DFT results

* Y4CuS3 (space group Cmmm): Boltzmann equation in the hybrid HSE06 off-diagonal fraction κOD/κL at 300 K from phonon Boltzmann transport at the HSE06 level 1.15 %, average phonon broadening relative to mode frequency at 300 K from the BTE with the HSE06 hybrid functional 0.78 %
* AgMg2InSe4 (space group Cm): Boltzmann equation in the hybrid HSE06 off-diagonal fraction κOD/κL at 300 K from phonon Boltzmann transport at the HSE06 level 5.00 %, maximum-to-minimum directional phonon thermal conductivity ratio at 300 K from HSE06 1.52, smallest principal value of the lattice thermal conductivity tensor at 300 K (HSE06) 1.43 W/m·K, mean phonon Γ/ω (HSE06, 300 K) 3.2 %, average lattice thermal conductivity at 300 K from the Boltzmann transport equation (HSE06) 1.74 W/m·K
* wurtzite-derived ZnSiN2: Boltzmann equation in the hybrid HSE06 off-diagonal fraction κOD/κL at 300 K from phonon Boltzmann transport at the HSE06 level 0.41 %, ratio of κL along the most conductive direction to that along the least conductive at 300 K (Boltzmann transport, HSE06) 1.19, smallest principal value of the HSE06 BTE lattice thermal conductivity tensor at 300 K 51.24 W/m·K, average phonon broadening relative to mode frequency at 300 K from the BTE with the HSE06 hybrid functional 0.73 %, HSE06 lattice thermal conductivity κ_lat at 300 K, averaged over x, y and z 54.8 W/m·K
* Nd2S3 (space group Pnma): Boltzmann equation in the hybrid HSE06 off-diagonal fraction κOD/κL at 300 K from phonon Boltzmann transport at the HSE06 level 6.39 %, maximum-to-minimum directional phonon thermal conductivity ratio at 300 K from HSE06 1.58, smallest principal value of the lattice thermal conductivity tensor at 300 K (HSE06) 2.59 W/m·K, mean phonon Γ/ω (HSE06, 300 K) 1.8 %, average lattice thermal conductivity at 300 K from the Boltzmann transport equation (HSE06) 3.10 W/m·K [lab value: thermal conductivity = 2.26 W/(m K) (α, 300 K, approximate)]
* Li2BaGeSe4 (space group I-42m, tetragonal): Boltzmann equation in the hybrid HSE06 off-diagonal fraction κOD/κL at 300 K from phonon Boltzmann transport at the HSE06 level 5.53 %, ratio of κL along the most conductive direction to that along the least conductive at 300 K (Boltzmann transport, HSE06) 1.20, smallest principal value of the HSE06 BTE lattice thermal conductivity tensor at 300 K 1.83 W/m·K, average phonon broadening relative to mode frequency at 300 K from the BTE with the HSE06 hybrid functional 2.61 %, HSE06 lattice thermal conductivity κ_lat at 300 K, averaged over x, y and z 2.07 W/m·K
* Li2SiO3 (space group Cmc2_1, orthorhombic): Boltzmann equation in the hybrid HSE06 off-diagonal fraction κOD/κL at 300 K from phonon Boltzmann transport at the HSE06 level 4.21 %, ratio of κL along the most conductive direction to that along the least conductive at 300 K (Boltzmann transport, HSE06) 1.46, smallest principal value of the HSE06 BTE lattice thermal conductivity tensor at 300 K 9.68 W/m·K, average phonon broadening relative to mode frequency at 300 K from the BTE with the HSE06 hybrid functional 1.54 %, average lattice thermal conductivity at 300 K from the Boltzmann transport equation (HSE06) 11.58 W/m·K, directionally averaged HSE06 κL at 300 K with 20 nm grains 4.88 W/m·K
* Ga4GeSb2Se (space group I-42m): Boltzmann equation in the hybrid HSE06 off-diagonal fraction κOD/κL at 300 K from phonon Boltzmann transport at the HSE06 level 1.41 %, ratio of κL along the most conductive direction to that along the least conductive at 300 K (Boltzmann transport, HSE06) 1.15, smallest principal value of the HSE06 BTE lattice thermal conductivity tensor at 300 K 7.47 W/m·K, average phonon broadening relative to mode frequency at 300 K from the BTE with the HSE06 hybrid functional 0.96 %, average lattice thermal conductivity at 300 K from the Boltzmann transport equation (HSE06) 8.21 W/m·K, directionally averaged HSE06 κL at 300 K with 20 nm grains 2.24 W/m·K
* CaSnO3 (space group R-3): Boltzmann equation in the hybrid HSE06 off-diagonal fraction κOD/κL at 300 K from phonon Boltzmann transport at the HSE06 level 2.40 %, ratio of κL along the most conductive direction to that along the least conductive at 300 K (Boltzmann transport, HSE06) 1.46, smallest principal value of the HSE06 BTE lattice thermal conductivity tensor at 300 K 9.13 W/m·K, average phonon broadening relative to mode frequency at 300 K from the BTE with the HSE06 hybrid functional 1.49 %, HSE06 lattice thermal conductivity κ_lat at 300 K, averaged over x, y and z 11.9 W/m·K [lab value: CaSnO3 (Pnma): thermal conductivity = 0.0333 W/(cm K) (ceramic, 338.6 K, sample density 5.08 g/cm3, water absorption 0.57%, longitudinal heat flow)]